DFT results

compound, space group, system, method, remark, result
YTaN₂, #166, -, N12, doubtful: it includes the strain energy of another functional's geometry, E_f -1.27 eV per atom
Pt2GeBi, Pbcm, "(100) surface, 7.8 Å film", GGA-PBEsol, -, vacuum work function 4.27 eV
CrPd₄, #87, -, MACE-MPA-0 (machine-learned potential), not the ground state, volume per atom 15.2 Å³/atom
Cu₂InAlTe₄, #121, -, GGA-PBEsol, -, volume per atom 28.2 Å³/atom
Ti₂CoNiPt₄Al₄, #8, -, GGA-PBEsol, "doubtful: the average over energy may be far from the value at the Fermi level itself, and can even change the other way", electronic DOS in a window of about ±0.4 eV centered on the Fermi energy 0.683 states/eV per atom
Sc₂Pd₃Al, #164, "(101̄0) surface plane, 11.7 Å film", HSE06 hybrid DFT, -, electronic DOS in a window of about ±0.2 eV centered on the Fermi energy 0.476 states/eV per atom
Mg₅CuNi₂O₈, #123, "neutral Mg-on-Ni antisite defect (Mg_Ni) (site 2 of 2), 32-atom cell", GGA-PBEsol, -, electronic DOS in a window of about ±0.4 eV centered on the Fermi energy 0.149 states/eV per atom; near-EF spin polarization 0.07 %; total spin moment per cell 2.054 μB; maximum atom-resolved spin moment 1.529 μB
HfFe5B2, Immm, "neutral Fe vacancy (10-fold site), 24-atom cell", OFR2, -, electronic DOS in a window of about ±0.4 eV centered on the Fermi energy 0.590 states/eV per atom; near-EF spin polarization -8.55 %; total spin moment per cell 26.36 μB; maximum atom-resolved spin moment 2.087 μB
TiGeO₄, #119, "(100) surface plane, 5.6 Å film", r2SCAN meta-GGA, -, ionization potential (IP) 7.01 eV
ordered Ta₀.₅Nb₀.₅As, #7, -, GGA-PBEsol, -, elastic-constant Debye temperature TD 402.6 K
TiPd2In, Fm-3m, "(110) surface, 4.5 Å film", GGA-PBEsol, -, surface energy γ 1.41 J/m^2
Cd5ZnTe6, R3, "Cl substituting for Te (site 3 of 4), 1 in 12", MACE-MPA-0+D3(BJ) (machine-learned potential), -, substitution energy -0.54 eV
NbVO₅, #31, "Nb-site Mo (Mo_Nb), 12.5% Mo", HSE06 hybrid DFT, -, cell length a 3.699 Å; lattice constant b 4.079 Å; c-axis length 12.19 Å; avg. dopant–NN distance (6 neighbors) 1.938 Å; relative change in volume per atom 0.140 %
Hf₃Ru₂Pd, -, "(101) slab, about 12 Å thick ({310} on the underlying cubic axes), with Co for the outermost Ru", HSE06 hybrid DFT, -, net magnetic moment μ 0.14 μB per atom
MgPt2Ga, P63/mmc, "(10-10) surface, 11.0 Å film", r2SCAN meta-GGA, -, electronic DOS in a window of about ±0.2 eV centered on the Fermi energy 0.378 states/eV per atom
Hf₂ZrTiN₄, #12, -, MACE-MPA-0 (machine-learned potential), -, E_f -1.77 eV per atom